First-principles data

compound & space group & case & method & remark & result \\
\hline
SnPb$_{2}$Si$_{13}$ & P$\bar{4}$2m & -1.2% equibiaxial strain in (001) & PET-MAD-S 1.6 (machine-learned potential) & - & ΔE vs. the undeformed cell 2.471 meV per atom; ⟨σ$_{∥}$⟩ (tension positive) -1.444 GPa \\
Ag$_{12}$CuAu & Cmmm & uniaxial ε_[100] = +1%, ε$_{⊥}$ = 0 & EAM (force field) & - & ΔE vs. the undeformed cell 0.678 meV per atom; stress along the uniaxial loading direction (positive for tension) 1.277 GPa \\
Ru$_{4}$NiAl$_{5}$ & C2/m & uniaxial [010] strain of -1.5% & PET-MAD-S 1.6 (machine-learned potential) & - & ΔE vs. the undeformed cell 2.998 meV per atom; stress along the uniaxial loading direction (positive for tension) -4.852 GPa \\
Cu$_{3}$N & Pm$\bar{3}$m & +0.8% equibiaxial strain in (110) & DFT (LDA) & - & ΔE vs. the undeformed cell 0.960 meV per atom; ⟨σ$_{∥}$⟩ (tension positive) 1.555 GPa \\
SnGe$_{4}$Te$_{5}$ & Cm & uniaxial ε_[100] = +2%, ε$_{⊥}$ = 0 & CHGNet 0.3.0 (machine-learned potential) & doubtful & ΔE vs. the undeformed cell 1.223 meV per atom; stress along the uniaxial loading direction (positive for tension) 0.498 GPa \\
HfTe$_{5}$ & Cmcm & uniaxial ε_[001] = +3%, ε$_{⊥}$ = 0 & rev-vdW-DF2 & doubtful & ΔE vs. the undeformed cell 6.106 meV per atom \\
MnFe$_{2}$ & Fmmm & +1.6% equibiaxial strain in (001) & MEAM (force field) & - & ΔE vs. the undeformed cell 5.739 meV per atom; ⟨σ$_{∥}$⟩ (tension positive) 4.660 GPa \\
Ru$_{3}$NiAl$_{4}$ & Cmmm & uniaxial [001] strain of -0.8% & MACE-MPA-0 (machine-learned potential) & - & ΔE vs. the undeformed cell 0.803 meV per atom; stress along the uniaxial loading direction (positive for tension) -2.430 GPa \\